Zr6Ti12TaSbO40 (P2); r²SCAN; density: 5.31 g/cm³; energy above competing phases: 27 meV/atom; cohesive energy: 6.91 eV/atom
Na3SbO (P-1); r2SCAN+rVV10; density: 2.92 g/cm³; cohesive energy: 2.86 eV/atom
NaLi5MgTe4 (P21/m); optB86b-vdW; density: 3.55 g/cm³; energy above competing phases: -3 meV/atom
Sr3Ce4O9 (C2/m); r²SCAN; density: 5.95 g/cm³; energy above competing phases: 33 meV/atom; cohesive energy: 6.30 eV/atom
Rb15In7Ir8O30 (C2/m); r²SCAN; density: 7.78 g/cm³; energy above competing phases: 84 meV/atom; cohesive energy: 4.17 eV/atom
Rb2PdGeO4 (P21); r²SCAN; density: 4.83 g/cm³; energy above competing phases: 41 meV/atom; cohesive energy: 4.11 eV/atom
AcRh2Ge (Cmcm); r²SCAN; density: 10.21 g/cm³; energy above competing phases: -37 meV/atom; cohesive energy: 5.45 eV/atom; states at Fermi level: 0.39 per eV per atom
KHf4Si6Te2 (Cmmm); r2SCAN+rVV10; density: 7.60 g/cm³; energy above competing phases: 31 meV/atom; cohesive energy: 5.48 eV/atom; states at Fermi level: 0.24 per eV per atom
CaNdNiTaO6 (P-1); r2SCAN+U; density: 7.14 g/cm³; energy above competing phases: -8 meV/atom
CoMn3MoN5 (Cmc21); r²SCAN; density: 6.74 g/cm³; energy above competing phases: 49 meV/atom; cohesive energy: 4.84 eV/atom; states at Fermi level: 0.28 per eV per atom
TiSi2O6 (C2); r²SCAN; density: 2.58 g/cm³; energy above competing phases: 53 meV/atom; cohesive energy: 6.52 eV/atom
V2GeAs3 (C2/m); r²SCAN; density: 6.87 g/cm³; energy above competing phases: 127 meV/atom; cohesive energy: 3.97 eV/atom; states at Fermi level: 0.32 per eV per atom
RbK5Si12O27 (P321); r2SCAN+rVV10; density: 2.28 g/cm³; cohesive energy: 5.94 eV/atom
KNaBa7Al12O24Te (R3m); r²SCAN; density: 3.43 g/cm³; energy above competing phases: 12 meV/atom; cohesive energy: 5.94 eV/atom
CsAu5 (P6/mmm); r²SCAN; density: 13.31 g/cm³; energy above competing phases: 9 meV/atom; cohesive energy: 3.14 eV/atom; states at Fermi level: 0.23 per eV per atom
AgMgGe22O46 (P-1); r2SCANh; density: 6.05 g/cm³; energy above competing phases: 62 meV/atom
AgMg3PdVO4(PO4)2 (C2/c); r2SCAN+rVV10; density: 4.39 g/cm³; energy above competing phases: 13 meV/atom; cohesive energy: 5.37 eV/atom
Zn5SCl4 (I41/a); r²SCAN; density: 2.54 g/cm³; energy above competing phases: 200 meV/atom; cohesive energy: 2.37 eV/atom
Fe6GaSb3 (R3m); r²SCAN; density: 7.95 g/cm³; energy above competing phases: 115 meV/atom; cohesive energy: 3.79 eV/atom; states at Fermi level: 0.50 per eV per atom
PbTiO3 (R-3); r²SCAN; density: 6.15 g/cm³; energy above competing phases: 20 meV/atom; cohesive energy: 5.73 eV/atom; vs experiment: PbTiO3 (tetragonal perovskite, P4mm): density = 7.97 g/cm³
MgB10N10 (P3m1); r²SCAN; density: 3.47 g/cm³; cohesive energy: 6.45 eV/atom
Mn5GeB2 (I4/mcm); r²SCAN; density: 7.15 g/cm³; energy above competing phases: 53 meV/atom; cohesive energy: 4.31 eV/atom; states at Fermi level: 0.57 per eV per atom
NaAl(CO3)(OH)2 (Imma); r²SCAN; density: 2.45 g/cm³; cohesive energy: 5.09 eV/atom; vs experiment: density = 2.4 g/cm³ (printed as relative density)
Sr3La5Al8O24 (Pm-3m); r²SCAN; density: 5.93 g/cm³; energy above competing phases: 34 meV/atom; cohesive energy: 6.38 eV/atom; states at Fermi level: 0.42 per eV per atom
L12 Ni3Ge (Pm-3m); r2SCAN+rVV10; density: 9.46 g/cm³; energy above competing phases: -42 meV/atom; cohesive energy: 4.96 eV/atom; states at Fermi level: 0.53 per eV per atom
CsRbP2S6 (Pmmn); r²SCAN; density: 2.62 g/cm³; energy above competing phases: 1 meV/atom; cohesive energy: 3.41 eV/atom
PaCo2Ga (Fm-3m); r²SCAN; density: 10.99 g/cm³; energy above competing phases: 111 meV/atom; cohesive energy: 4.91 eV/atom; states at Fermi level: 0.37 per eV per atom
Sr4Te3Cl2 (P-3m1); vdW-DF-cx; density: 4.26 g/cm³; energy above competing phases: 39 meV/atom
Co2TaSbO6 (P21); r2SCAN+U+rVV10; density: 7.53 g/cm³; energy above competing phases: 127 meV/atom
Na3W7N12 (P-31m); r²SCAN; density: 10.57 g/cm³; energy above competing phases: 3 meV/atom; cohesive energy: 5.87 eV/atom; states at Fermi level: 0.25 per eV per atom
Zr13Te18 (P-31m); r2SCAN+D3; density: 6.85 g/cm³; energy above competing phases: 113 meV/atom; states at Fermi level: 0.27 per eV per atom
B2 ThTe; r2SCAN+rVV10; density: 10.50 g/cm³; energy above competing phases: -93 meV/atom; cohesive energy: 5.71 eV/atom; states at Fermi level: 0.42 per eV per atom; vs experiment: density = 10.63 g/cm³ (CsCl type, X-ray density)